Relaxed structures from a DFT study of interstitial H in amorphous In-Sn oxide (In:Sn = 5:1)

They can include metastable forms and reference structures, such as a clean host or a free molecule. Learned potentials proposed many of the starting structures, and made any amorphous part.

A periodic cell (HIn50O95Sn10, charge -1), relaxed in HSE06:
156
Lattice="12.6684 0 0 0 12.6684 0 0 0 12.6684" pbc="T T T"
O 3.529 6.814 0.136
Sn 10.085 11.14 0.103
In 7.812 3.858 0.195
O 6.567 5.583 0.277
In 7.59 7.473 0.275
In 3.114 11.793 0.479
In 1.508 5.822 0.576
O 9.088 9.378 0.638
O 3.587 9.631 0.639
O 6.391 12.403 0.572
O 12.16 4.93 0.81
In 4.636 5.026 1.124
O 6.116 8.788 1.086
O 11.571 8.165 1.235
In 5.409 1.406 1.288
O 1.006 1.824 1.278
In 7.186 10.593 1.291
O 9.113 6.606 1.42
In 0.58 9.64 1.567
O 11.453 10.818 1.622
In 12.415 0.184 1.689
O 2.661 4.515 1.67
O 1.614 7.715 1.656
O 8.903 11.708 1.672
O 10.582 1.271 1.765
O 5.769 3.398 1.835
O 1.533 11.565 1.877
In 10.552 3.336 2.003
In 3.895 8.01 1.972
In 11.263 6.342 2.096
O 4.009 0.069 2.178
O 8.435 2.973 2.155
In 1.222 3.43 2.57
In 10.295 9.363 2.745
In 8.817 0.719 2.801
O 4.783 6.331 2.761
O 6.764 1.262 3.248
O 0.435 5.642 3.211
O 10.229 4.969 3.31
O 8.283 8.808 3.268
O 6.576 11.066 3.267
Sn 6.965 3.336 3.523
In 2.46 0.099 3.578
O 12.064 3.052 3.612
In 8.672 6.72 3.553
O 0.242 9.285 3.607
O 0.281 0.24 3.802
In 1.164 7.479 3.908
O 10.65 7.543 3.937
O 7.263 5.307 4.002
O 3.11 8.233 3.978
O 2.052 2.312 4.108
O 10.651 10.774 4.202
O 5.292 3.638 4.545
Sn 7.04 9.651 4.542
In 5.746 12.565 4.497
In 5.152 5.794 4.714
In 0.061 10.997 4.728
O 9.223 0.347 4.828
In 11.839 4.893 4.75
O 6.007 8.037 5.01
O 3.941 0.631 5.062
O 2.148 11.165 5.065
In 0.129 1.818 5.213
O 8.189 3.09 5.189
In 3.647 2.752 5.307
In 3.941 9.116 5.595
O 5.412 10.625 5.577
O 0.224 6.774 5.708
O 8.587 7.064 5.846
O 3.357 4.989 5.873
Sn 9.921 11.296 5.935
O 8.079 10.382 6.064
O 0.348 3.81 6.227
In 8.313 4.945 6.2
In 10.696 7.495 6.197
O 6.737 0.39 6.33
O 11.855 12.171 6.269
Sn 8.716 1.53 6.375
O 10.566 5.188 6.396
O 6.194 5.518 6.604
O 1.548 1.128 6.698
O 10.617 2.34 6.709
O 10.856 9.596 6.681
In 1.582 5.634 6.925
O 4.434 7.498 6.928
In 2.74 11.883 6.92
In 6.681 7.562 7.043
O 4.182 2.614 7.333
O 3.091 9.784 7.365
O 9.384 12.548 7.432
In 6.405 11.159 7.46
O 7.607 2.35 7.839
Sn 11.529 3.833 7.787
In 4.655 4.737 7.801
In 5.758 1.372 8.009
O 4.457 12.27 8.039
In 12.489 0.37 8.053
In 2.097 2.511 8.241
O 8.436 5.074 8.237
O 1.855 7.259 8.311
O 6.16 9.278 8.317
O 10.867 7.472 8.429
O 2.625 4.494 8.494
O 0.068 5.363 8.484
O 0.033 2.361 8.606
H 7.816 7.441 8.563
Sn 3.608 8.222 8.56
In 10.981 9.659 8.772
O 1.602 12.084 8.805
O 9.069 10.259 9.134
O 7.211 12.244 9.154
In 8.412 3.346 9.446
O 4.41 6.347 9.387
Sn 0.09 7.166 9.414
O 11.354 11.863 9.363
Sn 9.222 12.277 9.443
O 5.688 3.808 9.483
O 10.555 4.18 9.57
In 9.56 6.144 9.617
O 0.127 9.168 9.561
O 9.49 1.584 9.884
In 7.6 8.98 9.913
In 3.327 12.539 9.993
O 5.289 1.026 10.05
O 2.878 2.072 10.11
In 2.766 5.338 10.401
O 3.625 9.02 10.35
In 6.027 5.66 10.742
O 8.021 4.808 10.872
O 11.409 6.474 10.929
In 0.155 11.205 10.908
Sn 4.826 2.679 11.029
O 1.396 6.846 11.008
O 8.91 7.62 11.007
O 6.296 7.708 11.132
In 6.521 12.375 11.198
O 10.953 10.008 11.335
O 12.274 2.36 11.414
In 11.83 4.355 11.41
O 6.981 10.313 11.438
O 4.415 11.499 11.451
O 8.997 12.335 11.512
O 1.426 4.301 11.631
O 4.346 4.541 11.646
O 1.793 12.54 11.581
In 10.455 1.495 11.766
In 5.145 9.423 11.813
In 2.368 8.437 11.902
In 1.627 2.081 11.953
O 6.586 2.36 12.046
In 10.597 8.129 12.096
O 0.999 9.866 12.229
O 11.619 12.469 12.311
O 3.82 1.803 12.555
O 9.916 3.408 12.579

A periodic cell (HIn50O95Sn10, charge -1), relaxed in r2SCAN:
156
Lattice="12.6684 0 0 0 12.6684 0 0 0 12.6684" pbc="T T T"
Sn 10.119 10.991 0.082
In 7.87 4.022 0.24
O 6.533 5.691 0.172
In 7.657 7.53 0.322
In 3.061 11.691 0.494
O 3.627 9.585 0.584
O 12.216 7.555 0.711
O 9.379 9.091 0.733
O 6.603 12.657 0.659
In 1.44 5.882 0.947
O 12.127 4.573 1.037
In 4.643 5.047 1.067
O 6.123 8.8 1.195
O 1.089 1.632 1.252
O 9.029 6.266 1.326
In 7.043 10.676 1.286
In 5.29 1.389 1.452
O 10.549 1.145 1.638
O 5.941 3.404 1.589
In 0.613 9.52 1.622
O 11.471 10.603 1.602
In 12.427 0.029 1.693
O 2.727 4.416 1.725
O 8.927 11.466 1.728
O 1.88 7.826 1.848
In 11.142 6.261 1.946
O 1.569 11.42 1.926
In 10.575 3.236 2.017
In 4.027 8.148 2.07
O 8.467 2.85 2.186
O 4.009 12.606 2.23
In 1.27 3.259 2.501
In 8.702 0.653 2.665
O 4.69 6.335 2.711
In 10.159 9.434 2.843
O 0.529 5.723 3.053
O 6.645 1.258 3.264
O 10.222 4.885 3.332
O 8.214 8.688 3.335
O 6.58 11.052 3.316
O 12.112 2.968 3.541
Sn 6.925 3.339 3.458
O 10.606 7.504 3.546
In 8.67 6.57 3.568
In 2.425 12.632 3.633
O 0.282 0.098 3.745
O 0.185 9.245 3.679
O 7.088 5.322 3.76
In 1.246 7.503 3.974
O 2.031 2.185 4.125
O 3.204 8.279 4.085
O 10.633 10.869 4.227
O 5.11 3.593 4.277
In 5.715 12.526 4.545
In 11.943 4.859 4.595
Sn 7.059 9.62 4.615
In 5.13 5.74 4.668
O 9.048 0.396 4.759
In 12.661 10.919 4.926
O 3.905 0.553 5.149
O 5.973 8.008 5.079
In 0.091 1.724 5.173
O 7.976 3.148 5.205
O 2.074 11.117 5.188
In 3.604 2.709 5.336
O 0.268 6.59 5.614
In 4.024 9.08 5.727
O 5.486 10.619 5.675
H 10.834 8.858 5.819
O 3.352 4.945 5.889
O 8.478 6.827 5.927
Sn 9.934 11.536 5.924
O 11.789 0.094 6.071
O 8.192 10.404 6.078
O 0.303 3.716 6.162
O 10.553 5.175 6.188
In 10.627 7.257 6.237
Sn 8.561 1.582 6.345
O 6.706 0.406 6.375
O 10.38 2.455 6.483
In 8.326 4.771 6.493
O 6.203 5.346 6.617
O 1.597 1.098 6.841
In 1.521 5.503 6.91
O 11.409 10.469 6.875
O 4.422 7.402 7.045
In 2.734 11.871 7.002
In 6.638 7.443 7.104
O 4.108 2.652 7.371
O 3.111 9.766 7.449
O 9.312 0.007 7.46
In 6.573 11.154 7.517
Sn 11.339 3.788 7.602
O 7.482 2.501 7.826
In 4.554 4.783 7.833
In 12.452 0.327 8.028
In 5.659 1.389 7.984
O 1.691 7.252 8.119
O 4.447 12.245 8.12
In 1.953 2.562 8.325
O 6.334 9.26 8.298
O 9.476 4.396 8.438
O 12.509 5.262 8.408
O 10.755 7.522 8.466
O 12.486 2.38 8.557
O 2.522 4.536 8.61
Sn 3.435 8.137 8.612
In 11.014 9.717 8.766
O 7.515 6.836 8.905
O 1.5 11.991 8.95
O 9.056 10.279 9.091
O 7.245 12.301 9.224
Sn 12.665 7.083 9.31
O 5.751 3.896 9.442
O 11.333 11.935 9.434
O 4.297 6.373 9.474
Sn 9.266 12.308 9.477
O 0.119 9.091 9.58
In 8.049 3.1 9.742
In 9.39 6.16 9.659
O 9.538 1.624 9.934
In 7.649 8.937 9.947
In 3.354 12.555 10.031
O 5.292 1.056 10.052
O 2.863 2.092 10.139
O 3.527 9.072 10.35
In 2.765 5.365 10.645
In 6.138 5.832 10.586
O 8.121 4.878 10.836
O 11.274 6.147 10.801
O 1.278 6.84 10.838
In 0.249 11.197 10.84
Sn 4.932 2.728 11.026
O 8.947 7.684 11.114
O 6.273 7.844 11.208
O 10.967 9.949 11.249
In 6.595 12.463 11.264
O 12.279 2.315 11.363
O 4.514 11.563 11.523
O 6.932 2.494 11.606
In 11.917 4.306 11.635
O 4.448 4.537 11.641
O 7.06 10.377 11.625
O 9.052 12.311 11.57
O 1.865 12.55 11.615
O 1.419 4.296 11.839
In 5.123 9.485 11.753
In 10.475 1.417 11.871
In 2.268 8.361 11.877
In 1.665 2.067 11.963
In 10.783 8.03 11.996
O 1.059 9.922 12.267
O 11.682 12.345 12.329
O 9.919 3.394 12.546
O 3.952 1.832 12.563
O 3.281 6.652 12.636

A periodic cell (HIn50O95Sn10, charge -1), relaxed in HSE06:
156
Lattice="12.6684 0 0 0 12.6684 0 0 0 12.6684" pbc="T T T"
Sn 10.106 11.053 0.096
In 7.86 3.961 0.212
O 6.579 5.654 0.205
In 7.632 7.526 0.324
In 3.009 11.639 0.479
O 3.626 9.549 0.58
O 6.517 12.595 0.603
O 12.151 7.694 0.712
O 9.311 9.201 0.716
O 12.115 4.666 0.997
In 1.483 5.842 0.995
In 4.673 5.027 1.082
O 1.075 1.644 1.234
O 6.132 8.81 1.183
O 9.083 6.395 1.334
In 7.061 10.675 1.28
In 5.281 1.353 1.438
O 5.949 3.366 1.597
In 0.583 9.52 1.592
O 11.455 10.64 1.597
In 12.434 0.044 1.704
O 10.597 1.191 1.712
O 8.902 11.553 1.728
O 2.764 4.402 1.788
O 1.888 7.837 1.827
O 1.538 11.408 1.931
In 10.619 3.285 2.003
In 11.198 6.342 1.963
In 4.03 8.159 2.088
O 8.498 2.877 2.214
O 3.949 12.609 2.163
In 1.351 3.19 2.522
In 8.764 0.71 2.703
O 4.713 6.344 2.709
In 10.136 9.462 2.819
O 0.514 5.814 3
O 6.671 1.234 3.245
O 10.282 4.927 3.303
O 8.209 8.682 3.308
O 6.524 10.987 3.305
O 12.182 3.013 3.529
Sn 6.939 3.322 3.454
In 8.699 6.575 3.499
O 10.593 7.56 3.567
In 2.465 12.615 3.649
O 0.224 9.257 3.659
O 0.327 0.123 3.753
O 7.155 5.303 3.794
In 1.296 7.541 3.968
O 3.24 8.36 4.088
O 2.071 2.187 4.176
O 10.664 10.889 4.196
O 5.138 3.623 4.256
In 12.004 4.892 4.575
Sn 7.057 9.574 4.593
In 5.775 12.485 4.554
In 5.183 5.743 4.67
O 9.029 0.415 4.786
In 0.01 10.926 4.874
O 3.987 0.586 5.04
O 5.995 7.965 5.087
In 0.148 1.734 5.176
O 7.93 3.119 5.237
O 2.056 11.161 5.228
In 3.684 2.699 5.329
O 0.419 6.515 5.557
O 5.582 10.576 5.723
In 4.081 9.088 5.765
O 3.41 4.939 5.919
H 11.284 8.727 5.922
Sn 9.989 11.592 5.881
O 8.498 6.858 5.959
O 8.308 10.349 5.969
O 11.755 0.156 6.063
O 10.569 5.179 6.139
O 0.273 3.698 6.163
In 10.572 7.261 6.252
O 6.703 0.338 6.395
Sn 8.509 1.57 6.394
In 8.351 4.784 6.429
O 10.288 2.457 6.569
O 6.228 5.345 6.626
O 11.414 10.508 6.846
O 1.554 1.065 6.881
In 1.551 5.47 6.926
O 4.453 7.441 7.077
In 6.645 7.421 7.133
In 2.565 11.769 7.126
O 4.125 2.626 7.361
O 3.063 9.711 7.45
In 6.924 11.086 7.462
O 9.226 12.599 7.452
Sn 11.316 3.803 7.58
In 4.572 4.734 7.834
O 7.4 2.397 7.872
In 12.379 0.37 8.037
In 5.59 1.261 7.99
O 1.661 7.227 8.122
O 4.212 12.325 8.185
In 1.945 2.54 8.32
O 6.444 9.261 8.251
O 9.433 4.426 8.387
O 12.474 5.274 8.382
O 12.463 2.407 8.545
O 10.694 7.52 8.478
O 2.516 4.502 8.609
Sn 3.391 8.088 8.618
In 10.988 9.725 8.709
O 7.484 6.823 8.947
O 1.361 11.965 9.006
O 9.035 10.278 9.083
O 7.222 12.269 9.22
Sn 12.625 7.073 9.303
O 11.273 11.949 9.419
O 5.743 3.907 9.461
O 4.277 6.333 9.455
Sn 9.241 12.31 9.504
O 0.038 9.063 9.574
In 8.014 3.098 9.711
In 9.368 6.152 9.663
O 9.509 1.627 9.925
In 7.63 8.916 9.965
O 5.277 1.053 10.075
O 2.835 2.096 10.142
In 3.285 12.587 10.071
O 3.514 8.988 10.357
In 6.136 5.816 10.583
In 2.769 5.363 10.659
O 8.124 4.853 10.822
O 11.257 6.163 10.794
O 1.262 6.827 10.808
In 0.202 11.207 10.845
Sn 4.942 2.733 11.033
O 8.926 7.682 11.13
O 6.248 7.81 11.227
In 6.504 12.394 11.229
O 10.961 10.006 11.277
O 12.27 2.374 11.354
O 4.438 11.518 11.499
O 6.925 2.505 11.595
In 11.95 4.359 11.626
O 7.008 10.346 11.57
O 9.034 12.326 11.572
O 1.827 12.576 11.638
O 4.471 4.544 11.654
In 5.093 9.455 11.749
In 10.479 1.457 11.834
O 1.444 4.295 11.864
In 2.234 8.33 11.888
In 1.652 2.082 11.957
In 10.728 8.091 11.996
O 1.097 9.954 12.245
O 11.656 12.402 12.337
O 3.958 1.869 12.558
O 9.91 3.382 12.571
O 3.24 6.613 12.627

A periodic cell (HIn50O95Sn10, charge -1), relaxed in r2SCAN:
156
Lattice="12.6684 0 0 0 12.6684 0 0 0 12.6684" pbc="T T T"
Sn 10.06 11.023 0.048
In 7.884 3.897 0.221
O 6.678 5.615 0.269
In 7.667 7.52 0.396
In 2.966 11.553 0.44
O 6.585 0.095 0.626
O 3.914 9.56 0.555
O 9.329 9.13 0.734
O 12.135 7.741 0.827
O 12.184 4.713 1.048
In 1.563 5.78 0.998
In 4.712 4.988 1.053
In 6.813 10.762 1.217
O 1.06 1.657 1.259
In 5.226 1.395 1.448
O 9.197 6.497 1.479
In 12.418 0.042 1.645
O 10.582 1.18 1.615
O 5.974 3.341 1.628
In 0.548 9.516 1.605
O 11.428 10.659 1.566
O 1.958 7.849 1.73
O 6.414 8.665 1.74
O 8.809 11.448 1.729
O 2.798 4.327 1.824
In 10.653 3.28 1.998
O 1.499 11.412 1.98
In 11.289 6.393 2.111
In 4.19 8.161 2.088
O 3.916 12.617 2.058
O 8.535 2.885 2.183
In 8.765 0.662 2.638
In 1.325 3.18 2.581
O 4.672 6.273 2.687
In 10.051 9.495 2.772
O 0.581 5.801 3.128
O 6.721 1.174 3.284
O 6.207 10.803 3.261
O 10.351 4.936 3.353
Sn 6.99 3.258 3.489
In 2.471 0.031 3.55
O 12.149 2.996 3.596
In 8.776 6.4 3.621
O 7.121 5.267 3.716
O 0.205 9.161 3.653
O 0.256 0.205 3.754
O 10.524 7.638 3.854
Sn 7.331 9.21 3.862
In 1.372 7.529 4.008
O 3.294 8.254 4.061
O 10.764 10.858 4.104
O 2.055 2.151 4.21
O 5.204 3.578 4.327
In 5.181 5.729 4.629
O 9.266 0.409 4.694
In 12.047 4.856 4.677
In 0.11 10.949 4.703
In 5.949 12.345 4.659
O 6.052 8.022 4.893
O 4.045 0.545 5.028
O 2.165 11.113 4.975
O 8.22 3.134 5.152
In 12.656 1.65 5.277
In 3.7 2.654 5.311
O 8.105 10.507 5.323
O 0.248 6.725 5.686
In 4.201 9.071 5.66
Sn 9.893 11.334 5.785
O 3.436 5.051 5.899
O 8.642 6.798 5.877
O 5.167 10.867 5.974
O 0.464 3.755 6.216
O 10.654 5.154 6.226
In 10.736 7.448 6.155
O 11.874 12.196 6.221
Sn 8.705 1.505 6.295
O 6.804 0.548 6.351
O 10.707 2.267 6.449
In 8.442 4.709 6.532
O 6.332 5.337 6.576
O 10.706 9.583 6.632
H 7.813 9.79 6.551
In 3.049 11.874 6.664
O 1.6 0.986 6.83
In 6.81 7.425 6.944
In 1.603 5.578 6.968
O 4.652 7.512 7.065
O 4.164 2.663 7.332
O 3.111 9.757 7.349
O 7.387 9.385 7.391
O 9.329 12.499 7.363
Sn 11.466 3.784 7.624
O 7.682 2.567 7.747
In 4.639 4.84 7.812
In 6.047 10.984 7.884
In 5.788 1.46 7.953
In 12.554 0.257 8.087
In 2.034 2.57 8.246
O 1.834 7.255 8.224
O 4.357 12.383 8.168
O 10.802 7.421 8.385
O 9.604 4.362 8.46
O 12.628 5.241 8.495
O 12.586 2.338 8.554
O 2.628 4.538 8.613
Sn 3.613 8.263 8.629
In 10.894 9.621 8.742
O 7.499 6.914 8.908
O 1.399 11.919 9.145
O 5.553 9.456 9.248
O 7.212 12.256 9.19
Sn 0.071 7.098 9.341
O 11.266 11.789 9.296
O 5.824 3.866 9.355
O 9.042 10.217 9.395
Sn 9.238 12.254 9.415
O 4.381 6.42 9.474
O 0.041 9.093 9.526
In 9.418 6.175 9.636
In 8.116 3.099 9.716
O 9.58 1.576 9.847
In 7.557 8.869 9.948
O 5.356 1.097 9.996
In 3.241 12.607 10.023
O 2.887 2.105 10.095
O 3.201 9.037 10.398
In 2.824 5.429 10.632
In 6.19 5.861 10.613
O 8.143 4.882 10.791
O 11.278 6.197 10.82
In 0.246 11.125 10.833
Sn 4.958 2.752 10.952
O 1.232 6.81 10.966
O 8.919 7.653 11.131
In 6.597 12.512 11.245
In 5.011 9.589 11.348
O 11.056 9.927 11.349
O 12.314 2.396 11.362
O 6.253 7.829 11.424
O 6.985 2.476 11.546
O 4.449 11.65 11.454
O 9.019 12.344 11.536
In 12.01 4.39 11.641
O 4.587 4.585 11.581
O 1.831 12.628 11.696
In 10.518 1.451 11.796
O 6.957 10.409 11.768
O 1.523 4.297 11.865
In 1.716 2.098 11.978
In 10.723 8.011 12.043
In 2.29 8.274 12.076
O 1.242 10.012 12.328
O 11.651 12.368 12.265
O 3.967 1.991 12.532
O 9.966 3.418 12.543
O 3.352 6.529 12.641

A periodic cell (HIn50O95Sn10, charge -1), relaxed in HSE06:
156
Lattice="12.6684 0 0 0 12.6684 0 0 0 12.6684" pbc="T T T"
Sn 10.05 11.078 0.073
In 7.897 3.878 0.23
O 6.712 5.59 0.295
In 7.655 7.514 0.412
In 2.961 11.546 0.429
O 6.492 0.039 0.571
O 3.891 9.549 0.555
O 9.306 9.196 0.736
O 12.063 7.826 0.841
O 12.191 4.785 1.012
In 1.585 5.764 1.046
In 4.734 4.987 1.062
O 1.023 1.69 1.221
In 6.846 10.753 1.216
In 5.227 1.385 1.428
O 9.193 6.568 1.52
In 0.531 9.549 1.592
O 11.418 10.708 1.581
In 12.415 0.072 1.657
O 10.611 1.209 1.712
O 5.956 3.322 1.654
O 1.932 7.866 1.705
O 6.401 8.675 1.724
O 8.793 11.527 1.706
O 2.818 4.328 1.866
In 10.681 3.296 1.992
O 1.486 11.434 1.965
O 3.875 12.651 2.03
In 11.291 6.425 2.096
In 4.18 8.159 2.086
O 8.544 2.909 2.197
In 1.392 3.122 2.588
In 8.808 0.688 2.689
O 4.683 6.279 2.695
In 10.058 9.483 2.764
O 0.571 5.873 3.11
O 6.747 1.166 3.276
O 10.385 4.946 3.322
O 6.231 10.809 3.259
Sn 6.998 3.243 3.494
O 12.217 3.038 3.583
In 8.794 6.381 3.625
O 0.211 9.204 3.64
In 2.481 12.666 3.555
O 7.14 5.248 3.735
O 0.268 0.232 3.766
O 10.526 7.638 3.868
Sn 7.348 9.229 3.875
In 1.363 7.579 4.008
O 3.285 8.298 4.049
O 10.736 10.842 4.118
O 2.104 2.121 4.222
O 5.225 3.565 4.348
In 5.199 5.702 4.632
O 9.261 0.406 4.729
In 12.083 4.887 4.651
In 0.082 10.982 4.693
In 5.994 12.325 4.671
O 6.075 8.034 4.894
O 4.073 0.502 5.012
O 2.131 11.13 4.989
O 8.212 3.127 5.175
In 0.02 1.682 5.28
In 3.755 2.592 5.313
O 8.088 10.526 5.341
O 0.286 6.728 5.677
In 4.231 9.046 5.662
Sn 9.877 11.329 5.799
O 3.466 5.071 5.921
O 8.646 6.785 5.871
O 5.163 10.862 5.983
O 0.469 3.764 6.195
O 10.678 5.161 6.187
In 10.731 7.441 6.15
O 11.856 12.177 6.228
O 6.8 0.585 6.333
Sn 8.706 1.506 6.318
O 10.708 2.275 6.433
In 8.454 4.716 6.515
O 6.345 5.337 6.588
O 10.682 9.572 6.63
H 7.776 9.8 6.56
In 3.079 11.857 6.64
O 1.604 0.974 6.838
In 1.62 5.575 6.967
In 6.822 7.416 6.951
O 4.675 7.521 7.075
O 4.178 2.642 7.325
O 7.354 9.382 7.385
O 3.145 9.742 7.354
O 9.316 12.495 7.375
Sn 11.469 3.793 7.587
O 7.676 2.528 7.78
In 4.641 4.814 7.808
In 5.991 10.931 7.914
In 5.79 1.43 7.957
In 12.541 0.246 8.078
In 2.025 2.56 8.244
O 1.829 7.251 8.22
O 4.338 12.369 8.178
O 9.603 4.373 8.415
O 10.803 7.404 8.361
O 12.576 2.332 8.505
O 12.624 5.237 8.472
O 2.626 4.518 8.609
Sn 3.612 8.234 8.628
In 10.888 9.612 8.718
O 7.518 6.928 8.913
O 1.347 11.917 9.182
O 7.192 12.191 9.185
Sn 0.065 7.08 9.332
O 5.547 9.416 9.275
O 11.243 11.782 9.282
O 5.815 3.873 9.363
O 9.046 10.182 9.4
Sn 9.218 12.223 9.423
O 4.382 6.391 9.459
In 9.425 6.176 9.63
O 12.65 9.051 9.564
In 8.113 3.097 9.715
O 9.552 1.558 9.846
O 5.383 1.106 9.995
In 7.553 8.858 9.977
In 3.2 12.595 10.016
O 2.879 2.071 10.075
O 3.208 8.95 10.412
In 2.844 5.426 10.644
In 6.202 5.843 10.6
O 8.156 4.88 10.765
O 11.282 6.212 10.804
O 1.23 6.778 10.948
In 0.213 11.147 10.858
Sn 4.985 2.753 10.958
O 8.922 7.644 11.148
In 6.539 12.434 11.212
O 12.317 2.454 11.319
O 6.255 7.788 11.433
In 4.988 9.536 11.366
O 11.057 9.992 11.39
O 4.404 11.601 11.402
O 8.999 12.326 11.517
O 6.986 2.517 11.552
In 12.075 4.441 11.626
O 4.609 4.587 11.59
In 10.535 1.493 11.735
O 1.823 12.635 11.71
O 6.92 10.366 11.763
O 1.562 4.284 11.874
In 1.715 2.099 11.953
In 10.706 8.075 12.026
In 2.248 8.252 12.082
O 1.236 10.013 12.316
O 11.62 12.433 12.281
O 3.976 2 12.512
O 9.966 3.395 12.566
O 3.332 6.514 12.662

A periodic cell (In50O95Sn10), relaxed in r2SCAN:
155
Lattice="12.6684 0 0 0 12.6684 0 0 0 12.6684" pbc="T T T"
O 3.233 6.637 0.001
Sn 10.08 11.031 0.059
In 7.865 3.955 0.226
O 6.646 5.681 0.245
In 7.74 7.6 0.364
In 2.979 11.563 0.526
O 6.618 0.154 0.68
O 12.214 7.699 0.717
O 9.443 9.115 0.717
O 4.323 9.717 0.833
O 12.107 4.762 1.031
In 4.687 5.019 1.049
In 1.45 5.809 1.011
In 6.742 10.764 1.244
O 1.03 1.66 1.268
In 5.217 1.444 1.443
O 9.119 6.407 1.414
O 5.96 3.397 1.632
O 11.417 10.72 1.603
In 12.387 0.063 1.743
O 10.556 1.191 1.72
In 0.478 9.554 1.654
O 1.877 7.921 1.787
O 8.79 11.427 1.758
O 2.764 4.447 1.886
In 10.606 3.319 2.012
O 3.847 0.083 2.107
In 11.18 6.483 2.053
In 3.954 8.104 2.06
O 1.512 11.411 2.067
O 8.499 2.888 2.218
O 7.084 8.785 2.197
In 8.696 0.669 2.634
In 1.334 3.189 2.567
O 4.785 6.357 2.632
In 9.849 9.724 2.839
O 0.483 5.869 3.098
O 5.996 11.053 3.176
O 6.655 1.226 3.313
O 10.298 5.017 3.341
Sn 6.953 3.27 3.514
O 12.132 3.028 3.568
In 8.656 6.492 3.562
In 2.479 0.052 3.658
O 10.326 7.791 3.688
O 0.219 9.199 3.728
O 0.329 0.216 3.851
O 7.147 5.225 3.855
In 1.3 7.522 4.04
O 10.868 11.03 4.083
O 2.042 2.219 4.226
O 3.281 8.119 4.161
Sn 6.702 9.473 4.153
O 5.15 3.622 4.324
In 11.983 4.889 4.637
In 5.151 5.791 4.641
O 8.53 10.016 4.617
O 9.048 0.273 4.742
In 5.761 12.501 4.658
O 6.208 7.719 4.828
In 0.139 10.957 4.799
O 3.939 0.592 5.161
O 8.129 3.04 5.232
O 2.24 11.062 5.173
In 12.663 1.733 5.27
In 3.647 2.747 5.364
O 0.138 6.745 5.687
In 3.74 9.301 5.733
O 5.515 10.455 5.66
Sn 9.867 11.249 5.745
O 8.639 6.826 5.848
O 3.405 5.054 5.922
In 10.652 7.47 6.14
O 0.39 3.783 6.184
O 10.578 5.119 6.185
O 11.876 12.153 6.304
O 6.743 0.263 6.443
Sn 8.656 1.415 6.359
In 8.371 4.763 6.423
O 10.676 2.168 6.511
O 6.282 5.397 6.615
O 10.738 9.586 6.602
O 1.481 1.122 6.844
In 6.792 7.536 6.935
In 1.572 5.593 6.95
O 4.607 7.745 6.992
In 2.591 11.927 7.084
O 4.138 2.657 7.385
O 9.293 12.361 7.365
O 7.537 9.385 7.529
O 2.978 9.868 7.548
Sn 11.38 3.814 7.588
O 7.582 2.368 7.814
In 4.641 4.818 7.843
In 6.161 10.934 7.759
In 5.703 1.347 7.968
In 12.369 0.423 8.108
O 4.386 12.268 8.104
O 1.836 7.298 8.165
In 1.97 2.622 8.312
O 9.494 4.352 8.398
O 12.583 5.271 8.412
O 10.766 7.456 8.355
O 12.514 2.454 8.613
O 2.6 4.573 8.622
Sn 3.656 8.289 8.676
In 10.912 9.671 8.716
O 7.435 6.858 8.911
O 1.46 12.093 9.013
Sn 0.035 7.114 9.235
O 5.477 9.504 9.257
O 7.198 12.217 9.264
O 5.815 3.885 9.401
O 11.295 11.84 9.365
O 4.381 6.435 9.454
O 0.04 9.1 9.527
Sn 9.215 12.247 9.464
In 9.375 6.171 9.611
O 9.138 10.231 9.566
In 8.074 3.095 9.704
O 9.572 1.573 9.839
In 7.544 8.882 9.778
O 5.284 1.073 10.038
O 2.859 2.139 10.125
In 3.311 12.644 10.08
O 3.207 8.998 10.482
In 2.801 5.428 10.629
In 6.199 5.9 10.632
O 8.147 4.87 10.806
O 11.244 6.186 10.758
O 1.165 6.75 10.856
In 0.256 11.234 10.894
Sn 4.947 2.783 10.97
O 8.931 7.707 11.065
In 6.604 12.525 11.3
O 12.292 2.415 11.368
In 5.013 9.594 11.394
O 11.188 9.982 11.413
O 6.289 7.885 11.45
O 4.421 11.645 11.548
O 6.951 2.488 11.559
In 11.978 4.41 11.63
O 4.541 4.631 11.598
O 9.033 12.374 11.591
O 1.825 12.618 11.676
In 10.496 1.469 11.812
O 6.944 10.436 11.847
O 1.499 4.318 11.899
In 10.762 8.041 11.947
In 1.678 2.108 11.989
In 2.044 8.238 11.969
O 11.658 12.428 12.322
O 1.331 10.075 12.4
O 3.936 2.03 12.542
O 9.929 3.404 12.567
